Calculated properties

Task: estimate the DFT-PBEsol result for the band of the Si-H stretch of SiH bonded to C and two Cl (one mode per cell) at the reacting site after the step SiH2Cl2(g) → SiHCl2* + H* (at the two atoms of one dimer (bare Si and bare C)) on Si(001)-2×1 surface without adsorbates (2.4 nm² surface cell) (remark: not checked against measurements; the product may have lower forms; rough, from few k-points).
Answer: infrared intensity (per cell, summed over both in-plane directions) 170 km/mol

Q: What does DFT-PBEsol give for the band of the Mo-O stretch of O bonded to Mo (one mode per cell) at the reacting site after the step O-H* + MoOCl4 → O-MoOCl3* + HCl on (101)-oriented alpha-cristobalite SiO₂ with 4.9 Q3 Si-OH surface sites per nm² (1.6 nm² surface cell) (remark: not checked against measurements; the product may have lower forms; rough, from few k-points)?
A: The infrared intensity (per cell, summed over both in-plane directions) is 79 km/mol.